Calculated properties

1. HgB4O7 in Pmn21, at 300 K: r2SCAN median speed (heat carriers along the best direction) 2.4 km/s, median lifetime (heat carriers along the best direction) 2.4 ps
2. CsF₂HO₆S₂ in C2/c, no. 15, free carriers (electrons): HSE06 + spin-orbit coupling Seebeck coefficient at 600 K (doping 1e+18 per cm³) -506 μV/K, Seebeck coefficient at 600 K (doping 1e+19 per cm³) -310 μV/K, Seebeck coefficient at 600 K (doping 1e+20 per cm³) -133 μV/K